First-principles data

With TPSS, we obtain for SnZrHf2O8 (P-42m) an average volume per atom of 11.2 Å³ per atom.
With GGA-PBEsol, we obtain for Au3Co3Mn2 (Pmmm) an average volume per atom of 13.5 Å³ per atom.
With r2SCAN meta-GGA, we obtain for tristrontium dibismuthide (P-3m1) an E_f of -1.10 eV atom⁻¹.
Calculations on zirconium ditelluride (P6_3mc) with rev-vdW-DF2 yield a density of states N(E) averaged over approximately E_F ± 0.2 eV of 0.344 states/eV per atom.
With r2SCAN meta-GGA, we obtain for Ba2CoB2O6 (R-3m) (+3.6% biaxial strain in the (0001) plane, other dimensions held) (remark: doubtful: the average over energy may be far from the value at the Fermi level itself, and can even change the other way) a density of states N(E) averaged over approximately E_F ± 0.4 eV of 0.251 states/eV per atom.
With r2SCAN meta-GGA, we obtain for In2NiCu3Au2 (Amm2) a lattice parameter along the a axis of 4.436 Å, a b lattice parameter of 5.594 Å, a lattice parameter c of 9.842 Å, a ρ of 11.87 g/cc and an average nearest-neighbor distance ⟨d_NN⟩ of 2.663 Å.
With HSE06 hybrid DFT, we obtain for Pb2ZrCaO6 (F-43m) a lattice parameter along the a axis of 8.318 Å, a ρ of 7.405 g/cc and an average nearest-neighbor distance ⟨d_NN⟩ of 2.236 Å.
Calculations on FeY2BiO6 (R3) with HSE06 hybrid DFT (remark: not the ground state) yield a ρ of 6.453 g/cc, an average nearest-neighbor distance ⟨d_NN⟩ of 2.117 Å, a lattice parameter along the a axis of 5.629 Å, a lattice parameter c of 15.15 Å and an Y-site bond length averaged over the 6 nearest neighbours of 2.283 Å.
Calculations on C2H6IAs (Pbca) (at the lattice parameters of C2H6ISb) with HSE06+D3 yield an average nearest-neighbor distance ⟨d_NN⟩ of 1.327 Å and an As-site bond length averaged over the 2 nearest neighbours of 1.959 Å.
With HSE06 hybrid DFT, we obtain for Ta8Re (I4/mmm) an E_f of -0.15 eV atom⁻¹.
With N12, we obtain for AlIrBaO6 (P-31m) a calculated energy gap of 0.00 eV.
Calculations on FeNi2Au (R-3m) (+0.75% biaxial strain in the (0001) plane) with r2SCAN meta-GGA yield a lattice parameter along the a axis of 2.732 Å, a lattice parameter c of 24.39 Å, a ρ of 11.70 g/cc, an average nearest-neighbor distance ⟨d_NN⟩ of 2.495 Å, a smallest first-neighbour distance of gold of 2.732 Å and a distance from gold to the furthest atom in its first coordination sphere of 2.735 Å.